{"formula": "triclinic C30H36Cl4Mn2N6", "sg": "P-1, No. 2", "xc": "r2SCAN+rVV10", "magnetic moment at the Mn site [μB]": 4.12}
{"formula": "orthorhombic AgAu3Sn2 intermetallic", "sg": "Cmcm, No. 63", "xc": "DFT-r2SCAN", "⟨q_Bader⟩(Ag) [e]": 0.20, "⟨q_Bader⟩(Au) [e]": -0.57, "⟨q_Bader⟩(Sn) [e]": 0.76}
{"formula": "rhombohedral silver thorium iodide Ag3ThI8", "sg": "R-3m, No. 166", "xc": "r2SCAN+rVV10", "V/N [Å^3/atom]": 36.4}
{"formula": "tetragonal LiCa2C3H", "sg": "P4/mbm, No. 127", "xc": "DFT-r2SCAN", "band-gap shift per unit pressure [meV/GPa]": -0.8, "calculated volume deformation potential of the band gap aV [eV]": 0.06, "calculated rate of change of the minimum vertical gap with the natural logarithm of volume [eV]": -0.38, "bulk modulus B [GPa]": 78.8}
{"formula": "orthorhombic potassium sodium lutetium phosphide K2NaLuP2", "sg": "Ibam, No. 72", "xc": "r2SCAN+rVV10", "principal EFG component Vzz at the P site [×10²¹ V/m²]": 2.93, "electric field gradient asymmetry η at the phosphorus nucleus": 0.16}
{"formula": "rhombohedral strontium nickel oxide Sr6Ni5O15", "sg": "R32, No. 155", "xc": "r2SCAN+U", "band-gap shift per unit pressure [meV/GPa]": 1.1, "calculated volume deformation potential of the band gap aV [eV]": -0.12, "calculated rate of change of the minimum vertical gap with the natural logarithm of volume [eV]": -0.40, "logarithmic derivative of the magnetic moment with respect to volume": 0.24, "bulk modulus B [GPa]": 115}
{"formula": "rhombohedral calcium hafnium tantalum nitride Ca4HfTa3N8", "sg": "R-3m, No. 166", "xc": "DFT-r2SCAN", "nearest-neighbour bond length d(Ta–N) [Å]": 2.17, "nearest-neighbour bond length d(Hf–N) [Å]": 2.21, "nearest-neighbour bond length d(Ca–N) [Å]": 2.41}
{"formula": "orthorhombic Ag2Te2O5", "sg": "Ima2, No. 46", "xc": "r2SCAN+rVV10", "electron density-of-states effective mass [m_e]": 1.1, "effective density of states at the conduction band edge at room temperature [cm⁻³]": 2.8e+19, "spacing of the two lowest CBs [eV]": 0.21, "hole effective mass mh* [m_e]": 1.3, "hole density-of-states effective mass [m_e]": 1.9, "valence-band effective DOS at room temperature [cm⁻³]": 6.8e+19}